Computed values

According to r²SCAN, RuTaB (Pmma, no. 51) has an occupied Ru d-band center of -3.76 eV.